Simulation summary

formula & space group & system & experiment & theory & remark & result \\
\hline
SnHfSe2Te2 & C2/m & - & - & DFT-LDA & - & calculated band gap 0.00 eV \\
Ru5Nb2Ti3 & P2/m & - & - & optB88-vdW & - & calculated band gap 0.00 eV \\
(10-10) AlPdTi surface & P63/mmc & 15.4 Å thin film & - & r2SCAN+SOC & - & density of states within about 0.2 eV of the Fermi level 0.820 states/eV per atom \\
Mn4GeS8 & F-43m & - & - & DFT (PBEsol) & - & elastic constant C44 54.25 GPa; largest spin moment on one atom 0.969 μB; Poisson's ratio (Hill average) 0.269; longitudinal speed of sound in a polycrystal 5.783 km/s; transverse speed of sound in a polycrystal 3.249 km/s; elastic Debye temperature 432.2 K \\
In4Pd5Pt4 & P-1 & neutral vacant Pt site (Va(Pt)) (site 1 of 2), 26-atom supercell, referenced to the pure elements & - & r2SCAN meta-GGA & - & defect formation energy 0.95 eV \\
(101) GaNi2Ti2 surface & P4/mbm & 9.6 Å thin film & - & DFT-LDA & - & density of states within about 0.2 eV of the Fermi level 0.802 states/eV per atom \\
Bi4InAlSr2 & Pmma & - & - & r2SCAN meta-GGA & - & density of states within about 0.4 eV of the Fermi level 0.428 states/eV per atom \\
GaAl5 & P-6m2 & Sn substituting for Ga, 1 in 4 & - & DFT-LDA & doubtful: it includes the strain energy of another functional's geometry & substitution energy 0.64 eV \\
(11-20) KPF6 surface & R-3 & 7.3 Å thin film & - & r2SCAN+D3(BJ)-ATM & - & surface energy 0.18 J/m2 \\
Mo2NbTaP4 & P3m1 & neutral vacant P site (Va(P)) (site 7 of 8), 48-atom supercell, referenced to the pure elements & - & r2SCAN meta-GGA & doubtful: it includes the strain energy of another functional's geometry & defect formation energy 3.84 eV \\
Pd3V & Pm-3m & - & - & DFT (PBEsol) & - & energy of formation -0.24 eV/atom \\
Mg4Zn3 & P63/m & (0001) surface, 6.9 Å film & - & r2SCAN+D3(BJ)-ATM & - & density of states within about 0.2 eV of the Fermi level 0.331 states/eV per atom \\
Ta3Si & I-4 & - & Ta3Si (A15, Pm-3n): band gap 0 eV (a metal, no gap) & DFT (PBEsol) & - & calculated band gap 0.00 eV \\
(100) Fe2YbGe2 surface & I4/mmm & 5.8 Å thin film & - & r2SCAN meta-GGA & 4f moments left out & density of states within about 0.2 eV of the Fermi level 0.582 states/eV per atom; spin polarisation near the Fermi level -22.60 %; largest spin moment on one atom 2.352 μB \\
PtRh & I41/amd & neutral vacant Pt site (Va(Pt)), cell size N_atoms = 32 & - & r2SCAN meta-GGA & - & density of states within about 0.4 eV of the Fermi level 1.500 states/eV per atom \\
AuPtRh2Mg4 & R-3m & - & - & LAK & - & density of states within about 0.4 eV of the Fermi level 0.229 states/eV per atom \\